Computed values

[RPBE on r²SCAN+rVV10 geometries] one Zn atom on free-standing pristine monolayer 1T-PtSe2 (remark: the same calculation in r2SCAN+rVV10 missed its lab check; may not be converged): binding energy at the most stable site, relative to the free atom (positive = bound) = 0.03 eV, ΔETS for atom permeation, referenced to the gas-phase atom = 2.26 eV
[rev-vdW-DF2] CH₃N(CH₂)CH₃* dissociation to CH₃N(CH₂)CH₂* + H* at the (111) surface of platinum (remark: not checked against measurements): ΔEr (each adsorbed species calculated separately) = -0.15 eV
[r²SCAN with HSE06 band edges] sinoite (disilicon dinitride oxide), nitrogen-site hydrogen (remark: a further charge may be stable): most positive stable charge = 2 e, lowest thermodynamically stable charge state = -2 e
[LAK on r²SCAN geometries] amorphous In-Ga-Zn oxide (In:Ga:Zn = 2:1:2), O atom (bonded to 1 In, 1 Ga and 2 Zn; 3.79 Å from the defect) at interstitial H (charge -1; as a hydroxyl; nearest metals Zn at 2.4 Å, Ga at 2.5 Å, Ga at 2.6 Å, In at 2.8 Å and Ga at 2.8 Å) (remark: such values missed their lab check; a learned potential made the glass; the structure isn't a minimum in HSE06; it may ionize in a larger cell; metals trap two of the electrons, and in HSE06 such forms are almost never as stable as charge +1; includes a lasting rearrangement of the glass; the sign means little, as η is near 1): ¹⁷O quadrupolar coupling constant C_Q = -2.14 MHz
[r²SCAN ΔSCF] amorphous In-Ga-Zn oxide (In:Ga:Zn = 3:1:1), Zn atom (neighbours O at 1.99, 1.99 and 2.00 Å; H at 1.78 Å; nearest metal In at 3.10 Å; 1.78 Å from the defect) at an O vacancy holding one H (charge +1; as H on metal; the missing O was bonded to 1 In and 3 Zn; nearest metals In at 2.0 Å, Zn at 2.1 Å, Zn at 2.2 Å, Zn at 2.7 Å and Zn at 3.2 Å) (remark: not checked against measurements; a learned potential made the glass; without the cell's charged background, about 0.2 eV higher per unit of positive charge): XPS chemical shift ΔEb of the Zn 2p level relative to its mean in the defect-free film = 0.59 eV
[r²SCAN+rVV10] one Li atom on suspended single-layer 1T-PtSe₂ with a closest-spaced pair of V_Se, one per face (remark: this method missed its lab check): binding energy at the most stable site, relative to the free atom (positive = bound) = 3.06 eV, formation energy at the most stable site, referenced to bulk Li = -1.44 eV, relative energy of the deepest site (zero: adatom on pristine sheet) = -0.97 eV
[r²SCAN+rVV10] (2×1) phase of H-covered Si(001), band of the bend of SiH bonded to three Si (the higher in wavenumber of 2 such; one mode per cell) at the reacting site after the step BH3(g) + H* → BH2* + H2(g) (at a surface Ge atom next to Si), cell area 2.4 nm² (remark: the product may have lower forms): portion of the band attributable to the stated motion = 80 %
[scalar-relativistic CCSD(T)] B + Cd system (two neutral atoms in free space), lowest-lying state found, measured from the free-atom dissociation limit (remark: not checked against measurements): energy relative to the separated atoms at R = 1.5 Å = 5.487 eV, energy relative to the separated atoms at R = 1.6 Å = 3.505 eV, energy relative to the separated atoms at R = 1.8 Å = 1.219 eV, energy relative to the separated atoms at R = 2 Å = 0.329 eV, energy relative to the separated atoms at R = 2.2 Å = -0.057 eV
[BEEF-vdW on rescaled rev-vdW-DF2 geometries] Ge in place of one Ni atom 2.1 Å below the Al/Ni-terminated NiAl(110) surface (remark: the same calculation in rev-vdW-DF2 missed its lab check on pure metals; metastable, as a structure with a displaced host atom lies lower): ΔE for host + Ge(s) → host with Ge replacing one Ni + Ni(s, ferromagnetic) = 1.96 eV, segregation energy ΔE_seg referenced to a like site 4.2 Å beneath the surface (negative values favour this site) = -0.53 eV
[RPBE//r²SCAN+rVV10] Si0.5Ge0.5(100)-(2×1), with one Cl on each dimer atom, after adsorbing 6.5 O per nm², reaction H2O(g) → O(surface) + H2(g), 1.23 nm² cell (remark: r2SCAN+rVV10 missed its lab check on metals; a rebuilt layer, which a real surface needn't reach; one random arrangement of the alloy): mean energy of reaction for building up this coverage from zero = -0.85 eV
[rev-vdW-DF2] a parallel bilayer of GaSe in AbbA BccB stacking, sites lettered from the bottom, anions in capitals, doped by two symmetric gates, carriers at 300 K, atoms held fixed (remark: not checked against measurements): fractional carrier population of layer 1 from the bottom at an n-type doping of 0.3×10¹³ cm⁻² = 0.50, fractional carrier population of layer 2 from the bottom at an n-type doping of 0.3×10¹³ cm⁻² = 0.50, fractional carrier population of layer 1 from the bottom at an n-type doping of 1×10¹³ cm⁻² = 0.51, fractional carrier population of layer 2 from the bottom at an n-type doping of 1×10¹³ cm⁻² = 0.49, fractional carrier population of layer 1 from the bottom at an n-type doping of 3×10¹³ cm⁻² = 0.52, fractional carrier population of layer 2 from the bottom at an n-type doping of 3×10¹³ cm⁻² = 0.48
[LAK on r²SCAN geometries] amorphous In-Ga-Zn-O (In:Ga:Zn = 5:1:3), O atom (neighbours Ga at 1.89 Å (which has 5 O), In at 2.11 Å (4 O), In at 2.42 Å (6 O), In at 2.61 Å (6 O); 2.82 Å from the defect) at an O vacancy holding one H (charge -1; as H on metal; the missing O was bonded to 2 In, 1 Ga and 1 Zn; nearest metals In at 1.8 Å, In at 1.9 Å, In at 2.7 Å, In at 3.3 Å and Ga at 3.6 Å) (remark: such values missed their lab check; a learned potential made the glass; it may ionize in a larger cell; metals trap two of the electrons, and in HSE06 such forms are almost never as stable as charge +1): ¹⁷O quadrupolar coupling constant C_Q = -2.41 MHz, electric field gradient asymmetry parameter = 0.69